Simulation summary

[ωB97M-V//ωB97X-D3(BJ)] gaseous GeHCl, name: chlorogermylene: vertical ionization energy = 9.64 eV
[ωB97M-V/C-PCM//B3LYP-D4 with no outer waters] [Cu(H2O)4]⁺(aq) + C5H7NO4²⁻(aq) ⇌ [Cu(C5H7NO4)(H2O)]⁻(aq) + 3 H2O, ligand, in any protonation state: L-glutamate (remark: the same calculation in ωB97M-V/SMD missed its lab check): log10 of the complex formation constant at 25 °C = 16.3
[r²SCAN] amorphous indium gallium zinc oxide with an atomic ratio of In:Ga:Zn = 2:1:2, interstitial H (charge 0; as H on metal; nearest metals Zn at 1.7 Å, Ga at 2.0 Å, In at 2.9 Å, In at 3.0 Å and Ga at 3.2 Å) (remark: not checked against measurements; a learned potential made the glass; the structure isn't a minimum in HSE06; this form is never the stable one in HSE06): In, Ga and H hyperfine-induced ESR width (SD of the full spectrum about its centre) = 15.7 mT, RMS field spread σB of the whole In, Ga and H EPR hyperfine pattern about its center of gravity (largest single-nucleus contribution excluded) = 7.6 mT, spin participation ratio (as a fraction of a cell of about 160 atoms) = 0.044
[r2SCAN-D4//PBE0-D3(BJ)] the gas-phase reaction PbF2 → PbF + F (remark: spin-orbit coupling is treated only roughly): bond dissociation enthalpy at 298 K = 434.8 kJ/mol
[rev-vdW-DF2//r2SCAN+rVV10] clean Si(001)-(2×1) apart from the reaction site, reaction GeH2* → Ge* + H2(g) (elimination from an adsorbed fragment; the group's H leaves with one of its own H atoms) bridging neighbouring atoms of two dimers in one row (Si and Si), surface supercell of 2.36 nm² (remark: not checked against measurements; a state with two lone dangling bonds may have a lower, spin-polarized form): forward activation energy = 1.58 eV, energy barrier of the reverse surface reaction, from adsorbed products = 0.59 eV
[PBE0-D3(BJ)//ωB97X-D3(BJ)] gas-phase dissociative electron attachment e⁻ + HfF4(PMe3) → HfF3(PMe3)⁻ + F (remark: not checked against measurements): thermodynamic threshold energy at 0 K = 6.49 eV
[HSE06 on r2SCAN geometries] amorphous indium gallium zinc oxide with an atomic ratio of In:Ga:Zn = 1:3:2, Zn atom (bonded to 5 O at 1.99 to 2.28 Å), melt-quench model no. 1, without defects (remark: such values missed their lab check; a learned potential made the glass; the sign means little, as η is near 1): C_Q(⁶⁷Zn) = 18.7 MHz
[PBE0-D3(BJ) on r2SCAN+rVV10 geometries] a-SiCN:H with 39 at.% H (modeled as Si36N22C28H54), reaction Si-N + H2O → Si-OH + H-N of one molecule with one Si-N bond, cleavage of one 1.75 Å bond selected for a low-lying TS, attacked Si coordinated to 1 H and 3 N, departing N to 3 Si at 113° and 122° relative to the cleaved bond (remark: barely checked against measurements; the glass is a bond-switching model; probably about 0.2 eV too low, to judge by coupled cluster on molecules; the highest of 2 saddles): TS energy (relative to the isolated molecule and bare glass) = 0.58 eV, transition-state energy above the molecule's lowest state beside the bond = 0.92 eV
[binary-encounter-Bethe (BEB) theory on Hartree-Fock orbitals with an ωB97M-V threshold] gaseous VO(OH), name: hydroxooxovanadium (remark: not checked against measurements; Hartree-Fock's electronic state may differ from DFT's): total electron-impact ionization cross section at 10 eV = 0.134 Å², total electron-impact ionization cross section at 12 eV = 0.370 Å², total electron-impact ionization cross section at 15 eV = 1.08 Å², total electron-impact ionization cross section at 20 eV = 2.50 Å², total electron-impact ionization cross section at 30 eV = 4.50 Å², total electron-impact ionization cross section at 50 eV = 6.31 Å²
[r²SCAN] Ni at the Cu(111)/Ru(0001) coincidence interface, one solute per 0.72 nm² of interface, lattice-matched at 13:12 surface cells with a 16.1° twist, mismatch strain of -2.7% and -2.7% taken up by Ru (remark: this method missed its lab check; an idealized interface, with no sites tried inside the Ru; the conductor would break within itself first): solute-induced change in the work of separation per solute atom in the Rice-Wang model, solute on the Cu side after fracture (negative = embrittling) = 0.08 eV, W_sep(segregated) − W_sep(clean), solute on the Cu free surface = 0.02 J/m2
[rev-vdW-DF2] Ta(110) (clean surface), ordered monolayer of the phosphonic acid C4H11O3P (R-PO(OH)2 → RPO3H* + ½ H2, R = butyl), molecules packed at 4.35 per nm², 1 to a cell: number of gauche defects in the chains = 0 per cell, mean molecule–substrate bond count = 2 per molecule, average O(molecule)–Ta(surface) bond distance = 2.13 Å
[r2SCAN+rVV10] amorphous SiO2 with 4.1 OH per nm², tetrakis(tert-butoxo)hafnium adsorbed on a full inhibitor layer of (dimethylamino)trimethylsilane (bound by SiMe3(NMe2) + H* → SiC3H9* + C2H7N; 2.8 per nm²), 1.45 nm² cell (remark: one patch of a glass that a learned potential made; the slab has a lower form): shortest intermolecular H···H contact (molecule to inhibitor) = 2.26 Å, height of the precursor's Hf relative to the undisturbed layer's topmost non-H atom = 3.2 Å, net charge of the adsorbed molecule by Bader charge analysis = 0.00 e
[r²SCAN] hafnium(IV) carbide (Fm-3m, #225), V_C⁰, chemical-potential range limited by precipitation of the pure elements or by vacancies forming spontaneously, without other compounds as competing phases (remark: not checked against measurements): formation energy under Hf-rich conditions = 0.00 eV, formation energy under C-rich conditions = 1.44 eV
[r2SCAN ΔSCF on r2SCAN+rVV10 geometries] bare Cu(111), C atom (bonded to 3 H and C) of intact adsorbed BuSH, coverage 1.14 per nm² (remark: not checked against measurements): initial-state part of the C 1s shift (relative to C bonded to 3 H and C in gaseous BuSH, after adding the adsorbate-free surface's work function) = 0.85 eV
[PBEsol on HSE06 geometries] rutile tin(IV) oxide (P4_2/mnm, #136), Fe_Sn, charge +1, spin 3/2, about D2h symmetry, nucleus: Sn with 6 O at 2.06 to 2.08 Å, 5.74 Å from the atom with the most spin, mean of 8 alike (remark: the ground state is unsure; the isotropic part lacks core polarization): a_iso(¹¹⁹Sn) = -0.53 MHz, axial component b of the tin-119 hyperfine tensor (A∥ = A_iso + 2b) = -0.12 MHz
[PBEsol ΔSCF on r2SCAN+rVV10 geometries] clean amorphous InGaZnO4, C atom (bonded to 3 H and N; one of 10 alike) of intact adsorbed Ta(NMe2)5, at a coverage of 0.86/nm² (remark: its lab check passed, but had no case like this; one small patch, and a learned potential made the glass; partly dissociated, with a bond stretched by over 18%; at best metastable, as a reacted form is lower; a bond of the surface opens): C 1s BE (vs. E_vac of the adsorbate-free surface, one-point calibration to experiment) = 291.13 eV
[ωB97X-D3(BJ)] gaseous Mo(NtBu)H⁺, triplet, cation of: (tert-butylimido)hydridomolybdenum: Hirshfeld charge of the molybdenum atom = 0.90 e, Hirshfeld (stockholder) charge of the t-BuN moiety = 0.18 e, partial charge (Hirshfeld) of the lone H on central Mo = -0.08 e, Hirshfeld spin on Mo = 2.15, tert-butylimido Hirshfeld spin population = -0.16, Hirshfeld atomic spin population of the lone hydrogen atom on the central molybdenum = 0.01
[r2SCAN with semicore states] amorphous indium gallium zinc oxide with an atomic ratio of In:Ga:Zn = 1:1:4, O atom (bonded to 4 Zn at 1.92 to 2.01 Å), melt-quench model no. 2, without defects (remark: such values missed their lab check; a learned potential made the glass): nuclear quadrupole coupling constant C_Q of ¹⁷O = 3.01 MHz
[r2SCAN+rVV10] MeNH2 adsorbed on bare monoclinic ZrO2(-111), coverage 0.75 per nm², intact: shortest N(adsorbate)-Zr(surface) bond length = 2.38 Å, d_min(H···O) for N-H···O hydrogen bonds donated by the adsorbate = 1.98 Å, largest adsorption-induced change in N-H bond length = 0.020 Å, largest adsorption-induced change in C-N bond length = 0.011 Å, largest adsorption-induced change in C-H bond length = -0.006 Å
[rev-vdW-DF2] antiparallel bilayer of PtSe2 on HfSe2 midway between AbC AcB and AbC BaC stacking, stacking notation starts at the bottom, capitals mark anions, common in-plane lattice imposed on the layers (remark: not checked against measurements; sensitive to the choice of valence shells): relative energy ΔE (reference: AbC AcB stacking) = 24.31 meV per unit cell, vertical distance between the nearest atomic planes of adjacent layers = 3.142 Å
[r²SCAN] YRhB4 (Pbam, #55), r2SCAN-relaxed structure, c < a < b: mean Fermi velocity vF = 4.00 ×10⁵ m/s
[r2SCAN+rVV10] a free-standing (-111) film of 8 cation layers cut from monoclinic (P21/c) HfO2, with 4 × (O replaced by 2 F) on each face per 44 Å² cell (remark: not checked against measurements; the k-mesh can miss a band edge): IP (average of both sides) = 9.98 eV, depth of the conduction band minimum below the vacuum level, averaged over both faces = 5.38 eV, calculated Eg (counting any surface states) = 4.61 eV
[PBEsol] antipolar Pbca phase of ZrO2 with 3.12% of the cations replaced by La, another 3.12% by Gd and 1.56% of the O atoms removed for charge compensation, σ = 0, single SQS configuration, Zr30LaGdO63 (remark: not checked against measurements): min(apc, bpc, cpc) = 5.043 Å, intermediate pseudocubic lattice constant = 5.107 Å, largest pseudocubic lattice parameter = 5.268 Å
[PBEsol] AlN, layered hexagonal, buckling suppressed by constraint, Lu dopant on 16.7% of cation sites, σ = 0, single SQS configuration, Al40Lu8N48 (remark: not checked against measurements): relative energy (wurtzite phase = 0) = 162.8 meV per formula unit
[r²SCAN] In-Zn-O in the amorphous phase (In:Zn at. ratio 1:5), O atom (bonded to 4 Zn; 3.08 Å from the defect) at an O vacancy (charge +2; the missing O was bonded to 4 Zn; nearest metals Zn at 1.7 Å, Zn at 2.1 Å, Zn at 2.9 Å, Zn at 2.9 Å and Zn at 3.0 Å) (remark: such values missed their lab check; a learned potential made the glass): nuclear quadrupole coupling constant C_Q of ¹⁷O = 2.98 MHz, electric field gradient asymmetry parameter = 0.41
[optB88-vdW//rev-vdW-DF2] P(CH3)2 adsorbed on Al-terminated θ-CuAl2(001) (remark: the same calculation in rev-vdW-DF2 missed its lab check): formation energy (gas-phase references: CH4, PH3, H2) = -0.26 eV
[LAK on r2SCAN geometries] amorphous indium gallium zinc oxide with an atomic ratio of In:Ga:Zn = 1:2:1, Zn atom (neighbours O at 1.92, 1.97 and 1.98 Å; H at 1.68 Å; nearest metal Ga at 3.04 Å; 1.68 Å from the defect) at interstitial H (charge -1; as H on metal; nearest metals Zn at 1.7 Å, In at 2.0 Å, In at 2.6 Å, Zn at 3.0 Å and Ga at 3.1 Å) (remark: such values missed their lab check; a learned potential made the glass; usually not the lowest form at this charge): C_Q(⁶⁷Zn) = 17.2 MHz, electric field gradient asymmetry parameter = 0.62
[r2SCAN+rVV10] wurtzite-structure AlN with 25% of its cation sites occupied by Sb, 0 GPa, Al36Sb12N48 quasirandom supercell, single configuration, one polar domain (remark: this method missed its lab check): piezoelectric charge constant d33 = 0.0 pm/V, piezoelectric charge constant d31 = 0.8 pm/V, piezoelectric charge constant d15 = -2.2 pm/V, d33,f of a substrate-clamped film along the c axis = 0.57 pm/V
[r2SCAN-D4//ωB97X-D3(BJ) (ωB97X-V for some structures)] homogeneous gas reaction RuO4 + BH3 → RuH(O)3(BH2O) (addition route) (remark: not checked against measurements; DFT didn't confirm the whole path; spin-contaminated; a lower saddle may exist): enthalpy of the singlet transition state for step 2 of 2 relative to the separated reactants at 298 K = -35.0 kJ/mol
[RPBE//rev-vdW-DF2] reaction Ir(acac)(CO)2* → Ir(CO)2* + acac* on Ir(111) precovered with 7.4 Si per nm², 1.61 nm² cell, acac: acetylacetonate: activation barrier relative to the adsorbed reactant = 0.21 eV, energy of the activated complex relative to the reactant in the gas phase = -0.19 eV, ΔΔE_TS (covered − clean, each vs. gas phase) = -0.69 eV
[r2SCAN with spin–orbit coupling + Boltzmann transport with a constant mean free path] C15 LuNi2, DFT-r2SCAN optimised crystal structure (remark: the same calculation in r2SCAN missed its lab check): nH(295 K) from the magnitude of the mean Hall coefficient = 6.44 ×10²² cm⁻³, Hall mobility per nanometre of carrier mean free path (T = 295 K) = 0.620 cm2/V·s
[B3LYP-D4/C-PCM] the aqueous cleavage of the Hf-N bond of Hf(OH)3-NHHf(OH)3 (a cluster model of the oxidised surface of a nitride of Hf) by HF, 3 further explicit waters, etchant at 1 mol/L, a path on which the metal first binds the new group (remark: this method missed its lab check; rough, as its top isn't a saddle; the metal has fewer neighbors than in many solids, so may react far more easily than its film; the metal may hold too few waters; ωB97M-V's barriers on metals are below measured ones; forms with a further bridge, which can be much lower, were left out): free-energy increase ΔG at 25 °C between the two states identified by ωB97M-V as setting the barrier = 33.9 kJ/mol